Calculated properties

When an O atom (in CO2; bonded to C, and to Si of the surface) of reacted CO2 (turned into C2H3O2 (with CH3 from the slab, on Si)) on low-cristobalite SiO₂(101) with surface Si–CH₃ species at an areal density of 4.9 nm⁻² (coverage 0.61 per nm²) is calculated with r²SCAN ΔSCF on r²SCAN+rVV10 geometries (remark: its lab check passed, but had no case like this; other products may be lower), the core-level O 1s binding energy (from the vacuum level of the adsorbate-free surface, calibrated to one measured line) is 537.96 eV, the core-level O 1s binding-energy shift (relative to the substrate's own line) is 1.14 eV, the initial-state part of the O 1s shift (relative to the substrate's own line) is 1.12 eV and the final-state (screening) part of the O 1s shift (relative to the substrate's own line) is 0.02 eV.